1. CaNiSnO(PO4)2 (#62): HSE06 maximum magnitude of the atomic-sphere moment μ(Ni) 1.74 μ_B